First-principles data

Y₆Co₄AgAu in I4/mmm / r²SCAN (remark: doubtful) / B0 77 GPa
NaBiTi₂O₆ (BNT) in R3, +2.4% biaxial strain in the (0001) plane / PET-OMAD-S (machine-learned potential) / energy difference ΔE with respect to the unstrained lattice 12.48 meV atom⁻¹ / average in-plane stress (σxx + σyy)/2 (tensile > 0) 6.892 GPa
Zr3TiO8 in P-43m, at 2.5 GPa / TM (remark: doubtful) / directional harmonic mean hole mass ⟨1/mh*⟩⁻¹ 2.307 m_e
PF₄ in P1 / r2SCAN+D3(BJ) / conduction-band effective mass 1.17 m_e
VMnFe₄ in F4̄3m / SCAN (remark: doubtful) / density of electronic states g(E) within roughly 0.2 eV on either side of the Fermi level 0.503 states/eV per atom / spin polarisation of the electronic states near the Fermi level -47.59 % / largest atomic spin magnetic moment 3.783 μB
TaPt₃ in Fm3̄m / RPA@r2SCAN / formation energy from the elements -0.44 eV per atom
A15 V₃Au / r²SCAN / density of electronic states g(E) within roughly 0.2 eV on either side of the Fermi level 1.595 states/eV per atom
Ti₄O₅ in I4/m, -1% biaxial strain in the (001) plane / r²SCAN / density of electronic states g(E) within roughly 0.2 eV on either side of the Fermi level 0.397 states/eV per atom / energy difference ΔE with respect to the unstrained lattice 3.145 meV atom⁻¹ / average in-plane stress (σxx + σyy)/2 (tensile > 0) -5.234 GPa
NiVO₄ in Imma, -2.4% biaxial strain in the (001) plane / CHGNet 0.3.0 (machine-learned potential) / energy difference ΔE with respect to the unstrained lattice 9.626 meV atom⁻¹ / average in-plane stress (σxx + σyy)/2 (tensile > 0) -6.363 GPa
ordered WSe₁.₅Te₀.₅ in R3m / HSE06 / calculated band-gap energy 1.18 eV
fcc neptunium dihydride, +2.4% biaxial strain in the (001) plane / PBEsol (remark: not the ground state) / mean atomic volume 11.4 Å³ per atom
ZnSnCl₆ in R3̄, -1.5% biaxial strain in the (0001) plane / r²SCAN / calculated Eg^dir 2.461 eV